Relaxed structures from a DFT study of the aqueous cleavage of the Si-O bond of Si(C(CH3)3)(OH)2-OSiH3 (a cluster model of a low-k film or a silane's monolayer) by HF with H3O⁺; 3 further explicit waters, its parts already together

They can include metastable forms and fragments. Learned potentials proposed many of the starting structures.

The reactants' complex (4 C, 1 F, 24 H, 7 O and 2 Si atoms, charge +1, singlet), relaxed in B3LYP-D4 in a continuum of water:
38
pbc="F F F"
C -0.668 2.66 0.562
C -0.671 1.722 -0.664
C -0.527 2.557 -1.955
C -1.997 0.932 -0.708
Si 0.77 0.537 -0.548
O 0.737 -0.635 -1.73
O 0.682 -0.309 0.859
O 2.199 1.305 -0.676
Si 3.297 2.444 -0.226
F -0.181 -3.246 3.204
O -1.418 -1.45 2.108
O -2.193 -2.91 -0.108
O 0.174 -3.07 -0.996
O 1.627 -2.877 1.158
H 0.259 3.253 0.627
H -0.783 2.102 1.504
H -1.509 3.372 0.488
H 0.394 3.16 -1.953
H -1.382 3.25 -2.047
H -0.517 1.922 -2.856
H -2.844 1.634 -0.796
H -2.15 0.337 0.205
H -2.038 0.249 -1.57
H 0.91 -0.409 -2.656
H 1.211 -1.134 0.973
H 3.374 2.512 1.253
H 2.895 3.765 -0.762
H 4.616 2.06 -0.781
H 1.151 -3.17 1.964
H -1.963 -0.875 2.669
H -2.09 -2.345 0.694
H -0.724 -2.5 2.807
H -0.814 -3.024 -0.662
H -2.762 -2.405 -0.711
H 0.759 -3.127 -0.168
H 0.382 -2.162 -1.389
H -0.731 -0.875 1.679
H 2.521 -3.251 1.206

The products' complex (4 C, 1 F, 24 H, 7 O and 2 Si atoms, charge +1, singlet), relaxed in B3LYP-D4 in a continuum of water:
38
pbc="F F F"
C 2.186 0.743 2.598
C 0.864 0.079 2.153
C -0.052 -0.126 3.38
C 1.175 -1.288 1.505
Si 0.004 1.175 0.914
O 0.79 1.186 -0.528
O -1.57 0.754 0.725
O 0.685 -1.003 -2.098
Si 1.94 -2.022 -2.495
F 0.004 2.713 1.439
O -2.374 -1.875 0.312
O -2.468 1.309 -1.803
O -1.878 -1.202 -2.1
O -0.239 2.746 -2.475
H 2.01 1.704 3.108
H 2.712 0.079 3.305
H 2.861 0.926 1.747
H 0.472 -0.743 4.13
H -0.985 -0.644 3.11
H -0.318 0.829 3.861
H 1.89 -1.188 0.675
H 0.27 -1.783 1.12
H 1.629 -1.956 2.257
H 0.493 1.823 -1.232
H -2.018 1.03 -0.113
H 2.296 -2.897 -1.353
H 3.128 -1.231 -2.896
H 1.449 -2.84 -3.627
H -2.119 -1.56 -1.16
H -3.315 -2.005 0.51
H 0.827 -0.228 -1.492
H -2.142 -0.995 0.687
H -3.324 1.674 -2.075
H -1.768 1.903 -2.169
H -0.859 -1.188 -2.147
H -2.163 -0.226 -2.088
H -0.246 3.706 -2.331
H 0.153 2.62 -3.355

An intermediate (4 C, 1 F, 24 H, 7 O and 2 Si atoms, charge +1, singlet), relaxed in B3LYP-D4 in a continuum of water:
38
pbc="F F F"
C 2.721 -0.514 1.902
C 1.812 -0.955 0.731
C 2.52 -0.578 -0.582
C 1.643 -2.491 0.765
Si 0.099 -0.176 1.012
O 0.048 0.707 -0.751
O -1.294 -0.978 0.471
O -0.031 1.38 1.569
Si -0.25 2.089 3.038
F -0.126 -0.846 2.574
O -0.214 -0.734 -3.096
O -3.819 0.965 -1.927
O -1.86 2.61 -0.932
O -2.445 -1.165 -1.783
H 2.871 0.578 1.909
H 2.313 -0.807 2.879
H 3.715 -0.983 1.796
H 1.965 -0.916 -1.469
H 3.511 -1.065 -0.612
H 2.68 0.507 -0.672
H 2.631 -2.977 0.678
H 1.023 -2.848 -0.073
H 1.181 -2.838 1.701
H -0.644 1.418 -0.822
H -1.679 -1.572 1.134
H 0.847 1.742 3.975
H -0.248 3.555 2.815
H -1.548 1.695 3.638
H -4.071 1.222 -2.829
H 0.018 0.183 -1.586
H 0.392 -1.483 -3.22
H -0.201 -0.241 -3.933
H -3.182 1.654 -1.618
H -3.032 -0.315 -1.889
H -2.065 2.971 -0.053
H -1.601 3.378 -1.466
H -2.004 -1.099 -0.851
H -1.676 -1.073 -2.422

An intermediate (4 C, 1 F, 24 H, 7 O and 2 Si atoms, charge +1, singlet), relaxed in B3LYP-D4 in a continuum of water:
38
pbc="F F F"
C 2.224 -0.555 1.506
C 1.023 0.411 1.564
C 1.34 1.485 2.629
C -0.243 -0.363 1.993
Si 0.658 1.268 -0.087
O 1.859 2.021 -0.948
O -0.849 0.923 -0.854
O 1.271 -0.279 -1.18
Si 2.447 -0.212 -2.4
F -0.022 2.692 0.495
O -1.715 -1.117 -1.973
O 0.264 -2.69 -0.853
O -3.118 1.716 -0.061
O -4.181 -0.744 -0.765
H 2.02 -1.448 0.9
H 3.125 -0.067 1.101
H 2.462 -0.898 2.527
H 2.213 2.097 2.345
H 1.581 0.99 3.585
H 0.493 2.162 2.802
H -0.075 -0.844 2.972
H -0.507 -1.153 1.273
H -1.115 0.303 2.095
H 1.904 2.985 -0.873
H -1.723 1.358 -0.514
H 2.478 -1.598 -2.924
H 3.766 0.137 -1.841
H 2.026 0.715 -3.467
H -2.613 -1.149 -1.567
H -1.131 0.035 -1.364
H 0.898 -1.197 -0.996
H -1.205 -1.868 -1.601
H 0.735 -3.385 -1.341
H 0.223 -2.997 0.067
H -3.627 0.902 -0.295
H -3.51 2.432 -0.586
H -4.421 -1.306 -0.01
H -4.957 -0.765 -1.349

An intermediate (4 C, 1 F, 24 H, 7 O and 2 Si atoms, charge +1, singlet), relaxed in B3LYP-D4 in a continuum of water:
38
pbc="F F F"
C -2.215 -2.395 -0.817
C -0.718 -2.016 -0.742
C -0.284 -1.47 -2.114
C 0.119 -3.284 -0.455
Si -0.51 -0.837 0.735
O 1.038 -0.568 1.355
O -1.748 0.205 1.197
O -0.039 0.758 -0.382
Si -1.084 1.954 -0.959
F -0.895 -1.969 1.935
O 2.402 0.979 -1.323
O 2.348 3.192 0.324
O 1.548 1.807 2.309
O -0.901 2.283 2.884
H -2.582 -2.826 0.128
H -2.37 -3.148 -1.609
H -2.842 -1.523 -1.06
H -0.404 -2.263 -2.872
H -0.895 -0.616 -2.44
H 0.771 -1.159 -2.123
H -0.186 -3.783 0.475
H 1.194 -3.052 -0.383
H -0.01 -4.005 -1.282
H 1.307 -1.225 2.017
H -2.442 -0.215 1.729
H -2.318 1.325 -1.463
H -1.377 2.94 0.099
H -0.343 2.601 -2.065
H 0.896 0.772 -0.755
H 1.881 2.406 1.535
H 3.003 0.266 -1.052
H 2.466 1.02 -2.291
H 2.51 2.497 -0.355
H 3.203 3.627 0.468
H 0.595 2.101 2.566
H 1.432 0.875 1.927
H -1.234 3.137 2.564
H -1.312 1.607 2.296
